With harmonic transition-state theory on r2SCAN+rVV10//rev-vdW-DF2, we obtain for the reaction MoO2Br2* + Si* → MoO2Br* + SiBr* on Mo(111) (remark: the same calculation in rev-vdW-DF2 missed its lab check on barriers; a reactant or product has no intact minimum) a log10(k_f/s⁻¹) at 200 °C, per site at unit coverages of 0.7, a log10(k_f/s⁻¹) at 300 °C, per site at unit coverages of 2.7 and a log10(k_f/s⁻¹) at 400 °C, per site at unit coverages of 4.1.